DFT results

Task: estimate the r2SCAN result for InAl3P3As in C2.
Answer: a-axis length 7.981 Å, b-axis lattice constant 11.26 Å and lattice parameter c 3.974 Å

Task: estimate the r2SCAN result for Hg substituting for Al (site 4 of 5) in InAl5As4Sb2 in P3m1 (1 in 20).
Answer: a-axis length 4.155 Å, lattice parameter c 20.84 Å, average of the 4 shortest interatomic distances from the doping site 2.666 Å and change in average atomic volume 0.526 %

Task: estimate the r2SCAN result for Al₃As₂Sb in P1, triclinic.
Answer: a-axis length 4.133 Å, b-axis lattice constant 7.166 Å and lattice parameter c 10.93 Å

Task: estimate the r2SCAN result for a Zn_{In} center in In₂O₇Si₂ in Fd3̄m, cubic (1/8 substitution).
Answer: a-axis length 9.408 Å, average of the 2 shortest interatomic distances from the doping site 1.920 Å and change in average atomic volume -0.744 %

Q: What does r2SCAN give for Te substituting for Se (site 1 of 2) in Pd3AgSe6 in R3 (1 in 24)?
A: The a-axis length is 6.579 Å, the lattice parameter c is 16.97 Å, the average of the 4 shortest interatomic distances from the doping site is 2.694 Å and the change in average atomic volume is 0.879 %.

Task: estimate the r2SCAN result for a P_{Mg} center in antifluorite GeMg₂ in Fm3̄m, cubic (1/16 substitution).
Answer: a-axis length 6.360 Å, average of the 4 shortest interatomic distances from the doping site 2.725 Å and change in average atomic volume -0.252 %

Task: estimate the HSE06 result for a Sn_{Si} center in O₃SiZn in Ibam, orthorhombic (1/8 substitution).
Answer: a-axis length 9.483 Å, b-axis lattice constant 11.01 Å, lattice parameter c 5.486 Å, average of the 4 shortest interatomic distances from the doping site 1.916 Å and change in average atomic volume 2.137 %

Q: What does r2SCAN give for an isolated sheet of HfS₂Se₂Ti?
A: The a-axis length is 3.610 Å, the b-axis lattice constant is 6.248 Å and the height difference Δz between the highest and lowest atoms is 2.984 Å.

Task: estimate the PBEsol result for a Nb_{Ge} center (site 2 of 2) in kagome FeGe (1/18 substitution).
Answer: a-axis length 4.906 Å, lattice parameter c 3.991 Å, average of the 6 shortest interatomic distances from the doping site 2.513 Å and change in average atomic volume 0.749 %

Task: estimate the r2SCAN result for an Y_{La} center in a sheet of FI₂La (1/9 substitution).
Answer: a-axis length 4.284 Å, height difference Δz between the highest and lowest atoms 4.459 Å, average of the 3 shortest interatomic distances from the doping site 2.358 Å and relative change in area per atom -1.089 %

Task: estimate the PBEsol result for a (0001) film of BaMo3Te3 (about 11 Å thick).
Answer: a-axis length 9.426 Å, avg. NN distance rNN 2.791 Å and height difference Δz between the highest and lowest atoms 9.410 Å

Q: What does r2SCAN give for Mg16C16GeN31 in R3m?
A: The a-axis length is 13.23 Å and the lattice parameter c is 14.26 Å.

Q: What does r2SCAN give for BaMnZnSe3 in Cmcm (remark: not the ground state)?
A: The a-axis length is 4.130 Å, the b-axis lattice constant is 14.06 Å and the lattice parameter c is 10.38 Å.

Task: estimate the HSE06 result for Ni substituting for Ge in post-perovskite MgGeO3 in Cmcm (1 in 6).
Answer: a-axis length 2.801 Å, b-axis lattice constant 9.312 Å, lattice parameter c 6.900 Å, average of the 6 shortest interatomic distances from the doping site 1.873 Å and change in average atomic volume -0.778 %

Task: estimate the r2SCAN+D3(BJ) result for a Cd_{In} center (site 2 of 6) in In₆SSe₅ in P3m1, trigonal (1/18 substitution).
Answer: a-axis length 4.020 Å, lattice parameter c 24.76 Å, average of the 4 shortest interatomic distances from the doping site 2.667 Å and change in average atomic volume -0.375 %

Task: estimate the r2SCAN result for RhNiCuZn in F-43m.
Answer: a-axis length 5.803 Å, density 9.874 g cm⁻³, avg. NN distance rNN 2.513 Å and minimum nearest-neighbour distance 2.513 Å